Q: What does harmonic phonons in HSE06 (as a correction to r2SCAN's, with PBEsol+U's Born charges) give for rhombohedral NiMgGe2O6 (R3) (element: O)?
A: The per-axis RMS thermal displacement of O atoms at 0 K from HSE06 is 0.0492 Å and the per-axis RMS thermal displacement of O atoms at 298 K from HSE06 is 0.064 Å.